Calculated properties

According to PBEsol, Ga substituting for Ge in WGeSi in I4mm (1 in 9) has a substitution energy of -0.14 eV. According to PBE, a nitrogen-on-carbon substitution in Si5C in I-4m2 (1/5 substitution) (remark: doubtful: it includes the strain energy of another functional's geometry) has a substitution energy of -0.27 eV. According to optB88-vdW, an antimony-on-tungsten substitution (site 2 of 4) in ordered WSe0.25Te1.75 in P3m1 (1/12 substitution) (remark: doubtful: it includes the strain energy of another functional's geometry) has a substitution energy of 2.94 eV. According to revPBE+D3(BJ), a gallium-on-aluminum substitution (next to 4 As) in ordered AlP0.5As0.5 in R3m (1/16 substitution) (remark: doubtful: it includes the strain energy of another functional's geometry) has a substitution energy of 0.18 eV. At the r2SCAN level, a selenium-on-arsenic substitution (next to 3 Al and 1 Ga) in Ga2AlAs2Sb in P3m1 (1/8 substitution) (remark: doubtful) shows a substitution energy of 0.46 eV. At the PBEsol level, a hafnium-on-zirconium substitution in ZrTa2C3 in P-3m1 (1/4 substitution) shows a substitution energy of -0.19 eV. According to r2SCAN, a nitrogen-on-sulfur substitution in MgSn2SSe2 in P-3m1 (1/4 substitution) has a substitution energy of 2.42 eV. At the r2SCAN level, a bismuth-on-tin substitution (next to 2 S and 4 Se) in a sheet of Sn2GeSSe5 (1/6 substitution) shows a substitution energy of 1.14 eV. According to MACE-MPA-0 (machine-learned potential), W substituting for Nb in NbAs in I41md (1 in 18) has a substitution energy of 1.53 eV. According to SevenNet-0 (machine-learned potential), Ga substituting for Al in Zr2AlN in P63/mmc (1 in 8) has a substitution energy of -0.17 eV. According to r2SCAN, an iodine-on-tellurium substitution (site 2 of 6) in a sheet of BiSb3Te6 (1/12 substitution) (remark: doubtful: it includes the strain energy of another functional's geometry) has a substitution energy of 0.26 eV. At the PBEsol level, a silver-on-zinc substitution in BeZnO2 in I-42d (1/10 substitution) (remark: doubtful: it includes the strain energy of another functional's geometry) shows a substitution energy of 4.03 eV. At the PET-OMat-S (machine-learned potential) level, an antimony-on-germanium substitution in ordered Ge0.25Si0.75 in Pmc21 (1/8 substitution) shows a substitution energy of 0.79 eV. At the rev-vdW-DF2 level, Nb substituting for W in WMoSe2Te2 in P3m1 (1 in 4) shows a substitution energy of -1.12 eV. At the MACE-MPA-0 (machine-learned potential) level, an arsenic-on-sulfur substitution (site 4 of 4) in Sn2S2SeTe in P1 (1/8 substitution) (remark: doubtful: it includes the strain energy of another functional's geometry) shows a substitution energy of 1.30 eV. According to PBE, a sulfur-on-carbon substitution (site 1 of 2) in Hf5C3N2 in C2/m (1/9 substitution) has a substitution energy of 0.10 eV. At the MACE-MPA-0 (machine-learned potential) level, O substituting for N (next to 3 In and 3 Sc) in Sc2InN3 in P-3m1 (1 in 12) shows a substitution energy of -2.97 eV. At the PBEsol level, C substituting for F in VF2 in P42/mnm (under +0.5% of biaxial strain in the (001) plane, 1 in 16) shows a substitution energy of 4.57 eV. At the r2SCAN level, an indium-on-gallium substitution in GaAlBAs3 in P3m1 (1/9 substitution) shows a substitution energy of 0.71 eV. According to PET-OMat-S (machine-learned potential), Pb substituting for Ga in Y2ScGaN4 in R3m (1 in 4) has a substitution energy of 2.55 eV. At the PBEsol level, a germanium-on-indium substitution in InBP2 in R3m (1/7 substitution) shows a substitution energy of -0.20 eV. At the PBEsol level, a hafnium-on-tin substitution in CdSnS3 in R32 (1/6 substitution) shows a substitution energy of -3.29 eV. At the LDA level, Br substituting for S in Hf2ZrS2Se4 in Cm (1 in 6) (remark: doubtful: it includes the strain energy of another functional's geometry) shows a substitution energy of -0.20 eV. At the MACE-MPA-0+D3(BJ) (machine-learned potential) level, P substituting for C in LiC in Immm (1 in 16) shows a substitution energy of 0.68 eV. At the PET-OMat-S (machine-learned potential) level, a chlorine-on-sulfur substitution in Sb2SSeTe in R3m (-1.5% (0001) epitaxial strain, dopant fraction 1/7) (remark: doubtful: it includes the strain energy of another functional's geometry) shows a substitution energy of -0.67 eV. At the SevenNet-l3i5 (machine-learned potential) level, a copper-on-nickel substitution in CoNiSi4 in R-3m (1/4 substitution) shows a substitution energy of 1.90 eV. At the PBEsol level, a sulfur-on-iodine substitution in a sheet of MgBrI (1/12 substitution) shows a substitution energy of 1.74 eV. At the TPSS level, an indium-on-germanium substitution (site 1 of 2) in HfZrGe2O8 in C2 (1/4 substitution) (remark: doubtful: it includes the strain energy of another functional's geometry) shows a substitution energy of 3.07 eV. At the SevenNet-0 (machine-learned potential) level, Zn substituting for As (site 1 of 2) in BaSrPd4As4 in C2/m (1 in 12) shows a substitution energy of 0.12 eV. According to PBEsol, a cesium-on-rubidium substitution in RbCdScN2 in Pmm2 (1/6 substitution) (remark: doubtful: it includes the strain energy of another functional's geometry) has a substitution energy of -0.11 eV. According to PBE, an indium-on-tin substitution in cubic tin dioxide in Pa-3 (1/8 substitution) (remark: doubtful) has a substitution energy of 1.81 eV. At the PBE+D3(BJ) level, an iodine-on-selenium substitution in InGa3SeS3 in P3m1 (1/4 substitution) shows a substitution energy of 1.29 eV.